formula; case; method; remark; result
the reaction CCO* → CO* + C* on Mo(111); -; r2SCAN+rVV10//rev-vdW-DF2; not checked against measurements; reaction energy at infinite separation of the adsorbed species 0.63 eV
surface reaction SiIOC(CH3)(CHC(CH3)(O))(ads) → acac(ads) + SiI(ads) on IrSi(011) with Si termination (lattice parameters b < a < c); acac: acetylacetonate; optB88-vdW//rev-vdW-DF2; "not checked against measurements; an adsorbate has partly split"; reaction energy at infinite separation of the adsorbed species 0.85 eV
NH2/NH-terminated amorphous Si3N4 (4.3 NH2/nm², 4.3 NH/nm²); "reaction [CHO2]* + MoO2Cl2 → Cl* + [CHO2]MoO2Cl at a full inhibitor layer of HCOOH (bound by HCOOH + NH2* → CHO2* + NH3; 4.3 per nm²), A = 1.16 nm² per cell"; rev-vdW-DF2//r2SCAN+rVV10; "not checked against measurements; its edge-sharing tetrahedra may be unusually reactive; one patch of a glass that a learned potential made; the slab has a lower form"; reaction energy between isolated reactants and isolated products 0.39 eV
the reaction CH3CH2CH2C* → CH3CH2CHC* + H* on Ni/Si-terminated NiSi(111); -; r2SCAN+rVV10//rev-vdW-DF2; not checked against measurements; reaction energy at infinite separation of the adsorbed species -0.50 eV
a-HfO2 with an OH site density of 6.7 sites/nm²; "reaction O-H* + Hf(NMe2)4 → O-Hf(NMe2)3* + HNMe2 (Hf(NMe2)4 = tetrakis(dimethylamido)hafnium) at a full inhibitor layer of pyrrole (bound by pyrrole + OH* → C4H4N* + H2O; 3.3 per nm²), less one molecule per cell,, A = 1.19 nm² per cell"; rev-vdW-DF2//r2SCAN+rVV10; "not checked against measurements; one patch of a glass that a learned potential made"; "reaction energy from the separated reactants to the adsorbed products -2.01 eV; reaction energy between isolated reactants and isolated products -0.77 eV"
clean tungsten (110) surface; reaction SiMe2Cl2 → SiC2H6* + Cl* + Cl* (SiMe2Cl2 = dichlorodimethylsilane), A = 1.13 nm² per cell; rev-vdW-DF2//r2SCAN+rVV10; not checked against measurements; ΔE_rxn (separated reactants → adsorbed products, surface annealed) -3.22 eV
conversion of the ring species cyclo[C(CHCH2)CHCHCHCHCH]* to cyclo[C(CHCH)CHCHCHCHCH]* with release of H* onto Ru(10-11); -; RPBE//rev-vdW-DF2; not checked against measurements; reaction energy at infinite separation of the adsorbed species -0.16 eV
the reaction Rh(CH2CHCHCH2)* → Rh(CH2CHCCH2)* + H* on Rh(211); -; optB88-vdW//rev-vdW-DF2; this method puts whole depositions too far uphill; reaction energy at infinite separation of the adsorbed species 0.21 eV
hydroxylated bixbyite Y2O3(111) with 3.1×10¹⁴ cm⁻² bridging OH groups; reaction OH* + EtSH → SEt* + H2O (surface group's replacement), A = 1.94 nm² per surface cell; r2SCAN+rVV10; "not checked against measurements; the product isn't quite the equation's"; "energy of the separated products relative to the separated reactants -0.25 eV; reaction energy from separated reactants to adsorbed products, before desorption -0.86 eV; desorption energy of the gaseous product 0.61 eV"
CH3O_ads → HCHO_ads + H_ads on silicon-terminated tetragonal WSi2(112); -; RPBE//rev-vdW-DF2; not checked against measurements; reaction energy at infinite separation of the adsorbed species 0.43 eV
wurtzite CoO(0001) with 5.7 bridging OH per nm² (a model of native cobalt oxide); "reaction O-H* + MoO2Cl2 → O-MoO2Cl* + HCl at a full inhibitor layer of acetic acid (bound by AcOH + OH* → C2H3O2* + H2O; 5.7 per nm²), less one molecule per cell,, A = 1.40 nm² per cell"; HSE06-D3(BJ)//r2SCAN+rVV10; not checked against measurements; "reaction energy from the separated reactants to the adsorbed products -1.39 eV; reaction energy between isolated reactants and isolated products -0.97 eV"
dissociation of adsorbed HCHO into adsorbed HCO and H on the Co/Si-terminated CoSi2(110) surface; -; RPBE//rev-vdW-DF2; not checked against measurements; reaction energy at infinite separation of the adsorbed species 0.67 eV
loss of one H atom from adsorbed H2O to the surface, forming OH* and H*, on Si-terminated TaSi2(10-12); -; r2SCAN+rVV10//rev-vdW-DF2; not checked against measurements; reaction energy at infinite separation of the adsorbed species -1.20 eV
hydroxylated monoclinic ZrO2(001) with 7.5 bridging OH/nm²; reaction O-H* + Zr(NMe2)4 → O-Zr(NMe2)3* + HNMe2 (first ligand exchange), A = 1.07 nm² per surface cell; RPBE//r2SCAN+rVV10; "not checked against measurements; other bonds change too"; "energy of the separated products relative to the separated reactants -0.73 eV; reaction energy from separated reactants to adsorbed products, before desorption -0.26 eV"
*SiH2N(CH3)2 → *N(CH3)2 + *SiH2 on the Si-terminated (111) facet of NiSi2; -; RPBE//rev-vdW-DF2; not checked against measurements; reaction energy at infinite separation of the adsorbed species -0.12 eV
α-cristobalite SiO2(101) with 4.9 Si-H per nm²; "reaction SiMe3(NMe2) → SiMe3* + NMe2* (opening one of the surface's Si-O bonds; SiMe3(NMe2) = (dimethylamino)trimethylsilane), 1.63 nm² cell"; r2SCAN+rVV10; not checked against measurements; reaction energy from the separated reactants to the adsorbed products 0.80 eV